First-principles data

## tetragonal CaIn2Bi (P4/mmm)
sX-LDA results
calculated band gap: 0.0 eV

## triclinic FeRh2Te4 (P-1)
HSE06 results
calculated band gap: 0.0 eV

## monoclinic SnMn2SeS2 (C2/m), at the lattice parameters of SnPt2SeS2
HSE06 results
calculated band gap: 0.0 eV

## tetragonal Mn4CoPtNi4 (P4/m), ε_biax = +3% in the (001) plane
HSE06 results
remark: not the ground state
calculated band gap: 0.0 eV

## KGaTe2 (I-42d)
HSE06 results
calculated band gap: 2.2 eV

## Cu2HgSiSeTe3 (P1)
HSE06 results
calculated band gap: 1.1 eV

## monoclinic HgGeTe (C2/m), P = 1.5 GPa
HSE06 results
calculated band gap: 0.0 eV

## B-tantala, ε_biax = +1.5% in the (001) plane, all other strains zero
HSE06 results
calculated band gap: 4.5 eV
observed: unstrained Ta2O5 (phase not stated): band gap = 3.9 eV

## orthorhombic zirconium dioxide (Pnma), at the lattice parameters of TiO2
HSE06 results
calculated band gap: 6.2 eV
observed: unstrained ZrO2 (phase not stated): band gap = 5.8 eV

## monoclinic VCdBr4 (C2/m), uud state
HSE06+D3(BJ) results
calculated band gap: 2.8 eV

## orthorhombic Ru6Sn5P (Immm)
HSEsol results
calculated band gap: 0.0 eV

## K2NaYb3S6 (C2/m)
HSE06 results
remark: doubtful: a missing or small moment may come from starting with too little spin, or none
calculated band gap: 0.0 eV